| formula | symmetry | method | result |
|---|---|---|---|
| Mn2VO4 | Cm | r²SCAN+U | average QTAIM charge of Mn 1.64 e; average QTAIM charge of V 1.96 e; average QTAIM charge of O -1.31 e |
| HfTiAs2 | P-3m1 | r2SCAN | average QTAIM charge of Hf 1.69 e; average QTAIM charge of Ti 1.45 e; average QTAIM charge of As -1.57 e |
| Ni2PtSn6 | P-31m | r2SCAN | average QTAIM charge of Ni -0.62 e; average QTAIM charge of Pt -1.17 e; average QTAIM charge of Sn 0.40 e |
| AlSi2Te6 | C2/c, No. 15 | r²SCAN+rVV10 | average QTAIM charge of Al 1.85 e; average QTAIM charge of Si 0.90 e; average QTAIM charge of Te -0.61 e |